Simulation summary

Task: estimate the r²SCAN+rVV10 result for SrPtTe (P6_3/mmc).
Answer: volume-specific absorption cross-section σ_abs/V of a small sphere in H₂O (400–700 nm) 12 μm²/μm³ and volume-specific absorption cross-section σ_abs/V of a small sphere in H₂O (700–1350 nm) 3.0 μm²/μm³

Q: What does r²SCAN give for Ti2V3B6 (Cmmm)?
A: The volume-specific absorption cross-section σ_abs/V of a small sphere in H₂O (400–700 nm) is 12 μm²/μm³ and the volume-specific absorption cross-section σ_abs/V of a small sphere in H₂O (700–1350 nm) is 5.0 μm²/μm³.

Task: estimate the r²SCAN result for La3Ir2PdSn3 (P-62m).
Answer: volume-specific absorption cross-section σ_abs/V of a small sphere in H₂O (400–700 nm) 12 μm²/μm³ and volume-specific absorption cross-section σ_abs/V of a small sphere in H₂O (700–1350 nm) 4.5 μm²/μm³

Q: What does r²SCAN give for LaCu2Al5 (Immm)?
A: The volume-specific absorption cross-section σ_abs/V of a small sphere in H₂O (400–700 nm) is 9.9 μm²/μm³ and the volume-specific absorption cross-section σ_abs/V of a small sphere in H₂O (700–1350 nm) is 4.0 μm²/μm³.